Calculated properties

Q: What does r2SCAN+rVV10 give for polar o-HfO2 with 12.5% of the cations replaced by Ce (clamped to the polar phase's (001) plane at 0% biaxial strain, in its own lowest orientation, one quasi-random Hf28Ce4O64 cell)?
A: The average AIM (Bader) charge of Ce is 2.41 e, the average AIM (Bader) charge of Hf is 2.73 e and the average AIM (Bader) charge of O is -1.34 e.

Q: What does r2SCAN give for an O atom (bonded to 3 Ga; 3.44 Å from the defect) at interstitial H (charge -1; as a hydroxyl; nearest metals Ga at 2.4 Å, Zn at 2.5 Å, Zn at 2.5 Å, Ga at 2.6 Å and Ga at 2.7 Å) in Ga-Zn-O in the amorphous phase (Ga:Zn at. ratio 5:1) (remark: not checked against measurements; a learned potential made the glass; metals trap two of the electrons; includes a lasting rearrangement of the glass; without the cell's charged background, about 0.2 eV higher per unit of positive charge; with the core hole its sign may differ)?
A: The initial-state chemical shift of the O 1s binding energy from its mean in the defect-free film is 0.41 eV and the O 1s binding energy shift in the initial-state approximation, relative to the same atom without the defect is -0.34 eV.

Task: estimate the LAK on r2SCAN geometries result for an O atom (bonded to 1 In and 2 Ga; 3.41 Å from the defect) at an O vacancy holding one H (charge -1; as H on metal; the missing O was bonded to 2 In and 1 Ga; nearest metals In at 1.9 Å, Ga at 1.9 Å, In at 2.4 Å, Zn at 2.6 Å and Zn at 3.3 Å) in amorphous In-Ga-Zn-O (In:Ga:Zn = 2:1:3) (remark: such values missed their lab check; a learned potential made the glass; it may ionize in a larger cell; metals trap two of the electrons, and in HSE06 such forms are almost never as stable as charge +1).
Answer: C_Q(¹⁷O) 3.49 MHz

Task: estimate the PBEsol result for Pd substituting for Mo at a ⟨100⟩ edge dislocation in cubic molybdenum (Mo) (Im-3m, cubic) (Burgers vector ⟨100⟩, line along ⟨011⟩, glide plane (011), one defect per 8.9 Å of line).
Answer: Pd nearest-neighbour distance at the dislocation core 2.57 Å, Loewdin partial charge of the palladium atom at the dislocation core 0.29 e, lowest-energy site to core center distance 1.6 Å and excess Voronoi volume of the lowest-energy site, evaluated in the undecorated dislocation core -6.2 %